First-principles data

| formula | symmetry | functional | largest spin moment on one atom [μB] |
|---|---|---|---|
| orthorhombic Cd2FeO8V2 | Cmce | r²SCAN | 3.650 |